DFT results

triclinic Ba$_{4}$Ge$_{2}$Te$_{5}$Se$_{3}$(100) slab (P1, #1) by r²SCAN+rVV10 → surface energy σ 0.4 J/m²
monoclinic BiIn$_{7}$Se$_{20}$ (Cm, #8) by r²SCAN+rVV10 → D$_{calc}$ 5.46 g/cm3, formation energy with respect to competing phases 76 meV/atom, cohesive energy 3.07 eV per atom
rhombohedral CaGa$_{2}$Sb$_{2}$O$_{7}$ (R32, #155) by r²SCAN → shear modulus 22 GPa, tensile modulus 59 GPa
orthorhombic Y$_{4}$CuTe$_{3}$ (Cmmm, #65) by r²SCAN+rVV10 → V/N 28 Å3/atom
monoclinic Cu$_{2}$In$_{2}$Se$_{3}$S (C2, #5) by HSE06 with spin-orbit coupling where it matters, averaged at 300 K, over all directions → direction-averaged hole mass from HSE06 0.79 m_0
tetragonal Nb$_{2}$Ir(221) slab (P4$_{2}$/mnm, #136) by r²SCAN+rVV10 → surface energy σ 3.1 J/m²
tetragonal K$_{2}$HgGeTe$_{4}$(110) slab (I$\bar{4}$2m, #121) by r²SCAN (remark: perhaps lowered by a distortion) → surface energy σ 0.5 J/m²
Lu2Zr2O7 (C2/m) by PBEsol, at the ground state's structure → estimated depth of the Ce³⁺ 5d level below the conduction band edge 0.12 eV